{"formula": "α-cristobalite SiO2(101) with 4.9 single silanols per nm²", "case": "band of the bend of OH bonded to Si (mixed with the Si-O stretch of OH bonded to Si; motion of the slab's own bonds; the higher in wavenumber of 2 such; 4 modes per cell), 1.6 nm² cell", "xc": "HSE06-D3(BJ)", "remark": "not checked against measurements", "IR band intensity per simulation cell (electric field along the surface normal) [km/mol]": 7.8}
{"formula": "amorphous InGaZnO4 with 6.9 OH per nm²", "case": "band of the bend of OH bonded to Ga and In (the lower in wavenumber of 2 such; one mode per cell) at the reacting site before the step O-MoO2Cl* + H2O → O-MoO2(OH)* + HCl (earlier: MoO2Cl2 binds at O-H and loses Cl as HCl), 1.2 nm² cell", "xc": "PBEsol", "remark": "not checked against measurements; one small patch, and a learned potential made the glass", "IR band intensity per simulation cell (electric field along the surface normal) [km/mol]": 2.9}
{"formula": "bare molybdenum (110) substrate", "case": "band of the wag of H bonded to Mo and Si (the higher in wavenumber of 2 such; one mode per cell) at the reacting site before the step SiH2Cl* → SiH2* + Cl* (earlier: SiH2Cl2 dissociates at its bond to Cl), in-plane cell area of 1.1 nm²", "xc": "r2SCAN+rVV10", "remark": "not checked against measurements", "IR band intensity per simulation cell (electric field along the surface normal) [km/mol]": 3.6}
{"formula": "germanium (100)-(2×1) surface with one OH group and one hydrogen atom per dimer and the groups lined up on one side of the row", "case": "band of the antisymmetric C-H stretch of CH3 bonded to N (the higher in wavenumber of 2 such; 3 modes per cell) at the reacting site after the step O-H* + Hf(NMe2)4 → O-Hf(NMe2)3* + HNMe2, in-plane cell area of 1.3 nm²", "xc": "r2SCAN+rVV10", "remark": "not checked against measurements; the product may have lower forms", "IR band intensity per simulation cell (electric field along the surface normal) [km/mol]": 5.0}
{"formula": "otherwise H-terminated Si(110)", "case": "band of the antisymmetric C-H stretch of CH3 bonded to Si (2 modes per cell) at the reacting site after the step SiH3CH3(g) → SiH3* + CH3* (at two bonded surface atoms (bare Si and bare Si)), in-plane cell area of 1.3 nm²", "xc": "rev-vdW-DF2", "remark": "not checked against measurements; the product may have lower forms", "IR band intensity per simulation cell (electric field along the surface normal) [km/mol]": 0.0}
{"formula": "bare ruthenium (0001) substrate", "case": "band of the rock of CH3 bonded to Si (mixed with the rock of CH3 bonded to Ru and Si; the higher in wavenumber of 2 such; one mode per cell) at the reacting site before the step SiMe3* → SiMe2* + Me* (earlier: SiMe3(NMe2) dissociates at its bond to NMe2), in-plane cell area of 1.0 nm²", "xc": "PBEsol", "remark": "not checked against measurements", "IR band intensity per simulation cell (electric field along the surface normal) [km/mol]": 0.0}
{"formula": "H2S/zb-ZnS(110) (one molecule per top-layer Zn, 1/3 dissociated into SH and H)", "case": "band of the S-H stretch of weakly hydrogen-bonded SH2 bonded to Zn (the 3rd highest in wavenumber of 3 such; 2 modes per cell) at the reacting site before the step S-H* + SiMe3(NMe2) → S-SiMe3* + HNMe2, in-plane cell area of 1.2 nm²", "xc": "PBEsol", "remark": "not checked against measurements", "IR band intensity per simulation cell (electric field along the surface normal) [km/mol]": 10}
{"formula": "uncovered hexagonal La2O3(0001)", "case": "band of the symmetric Si-C stretch of CH3 bonded to Si (one mode per cell) at the reacting site after the step SiMe3(NMe2) → SiMe3* + NMe2*, in-plane cell area of 1.2 nm²", "xc": "rev-vdW-DF2", "remark": "not checked against measurements; the product may have lower forms", "IR band intensity per simulation cell (electric field along the surface normal) [km/mol]": 0.2}
{"formula": "amorphous Si3N4 at surface coverages of 4.3 nm⁻² for NH2 and 4.3 nm⁻² for NH", "case": "band of the antisymmetric Hf-Cl stretch of Cl bonded to Hf (mixed with the Hf-N stretch of NH2 bonded to Hf and Si; one mode per cell) at the reacting site after the step N-H* + HfCl4 → N-HfCl3* + HCl, in-plane cell area of 1.2 nm²", "xc": "PBEsol", "remark": "not checked against measurements; one small patch, and a learned potential made the glass; the product may have lower forms; less sure, as it couples to atoms that were held; rough, from few k-points", "IIR per cell (in-plane, x + y) [km/mol]": 48}
{"formula": "OH-terminated α-Al2O3(0001) with 15.3 bridging OH nm⁻²", "case": "band of the skeletal bend at CH bonded to two C (mixed with the C-C stretch of CH bonded to two C; bend of CH bonded to two C; the highest in wavenumber of 4 such; one mode per cell) at the reacting site after the step O-H* + SiPh(OMe)3 → O-SiPh(OMe)2* + MeOH, in-plane cell area of 1.4 nm²", "xc": "PBEsol", "remark": "not checked against measurements; the product may have lower forms", "IR band intensity per simulation cell (electric field along the surface normal) [km/mol]": 0.2}
{"formula": "Ir(111) with 0.25 ML of O in fcc hollows, (2×2)", "case": "band of the antisymmetric C-H stretch of CH3 bonded to Pt (6 modes per cell) at the reacting site after the step Pt(MeCp)Me3 → C9H15Pt* + H* (Pt(MeCp)Me3 dissociates at a C-H bond of the ring's methyl), in-plane cell area of 1.0 nm²", "xc": "r2SCAN+rVV10", "remark": "not checked against measurements; the product may have lower forms", "IR band intensity per simulation cell (electric field along the surface normal) [km/mol]": 41}
{"formula": "bare InP(110) surface", "case": "band of the In-Cl stretch of Cl bonded to In (one mode per cell) at the reacting site after the step MoO2Cl2 → MoO2Cl* + Cl*, in-plane cell area of 1.5 nm²", "xc": "r2SCAN+rVV10", "remark": "not checked against measurements; the product may have lower forms", "IR band intensity per simulation cell (electric field along the surface normal) [km/mol]": 5.7}
{"formula": "4H-SiC(0001), with one OH on each top Si atom", "case": "band of the O-H stretch of weakly hydrogen-bonded OH bonded to Si (3 modes per cell) at the reacting site after the step O-H* + HfCl4 → O-HfCl3* + HCl, 1.0 nm² cell", "xc": "PBEsol", "remark": "not checked against measurements; an idealized termination; the product may have lower forms", "IR band intensity per simulation cell (electric field along the surface normal) [km/mol]": 32}
{"formula": "hydroxylated (-111) face of monoclinic-phase HfO2 with singly coordinated OH at 2.3 nm⁻² and bridging OH at 2.3 nm⁻²", "case": "band of the umbrella of CH3 bonded to C (2 modes per cell) at the reacting site after the step O-H* + AlEt3 → O-AlEt2* + C2H6, in-plane cell area of 1.3 nm²", "xc": "PBEsol", "remark": "not checked against measurements; the product may have lower forms; rough, from few k-points", "IIR per cell (in-plane, x + y) [km/mol]": 2.0}
{"formula": "clean Si0.25Ge0.75(001)-2×1", "case": "band of the wag of SiH2 bonded to C and Si (mixed with the rock of CH3 bonded to Si; Si-C stretch of CH3 bonded to Si; one mode per cell) at the reacting site after the step SiH3CH3(g) → SiH2CH3* + H* (at the two atoms of one dimer (bare Si and bare Si)), in-plane cell area of 2.5 nm²", "xc": "r2SCAN+rVV10", "remark": "not checked against measurements; the product may have lower forms", "IR band intensity per simulation cell (electric field along the surface normal) [km/mol]": 5.3}
{"formula": "bare Co(0001)", "case": "band of the C-C stretch of CH bonded to two C (mixed with the bend of CH bonded to two C and Co; the highest in wavenumber of 4 such; 2 modes per cell) at the reacting site after the step aniline → NHPh* + H* (aniline dissociates at a bond to H), 0.8 nm² cell", "xc": "rev-vdW-DF2", "remark": "not checked against measurements; the product may have lower forms", "IR band intensity per simulation cell (electric field along the surface normal) [km/mol]": 0.8}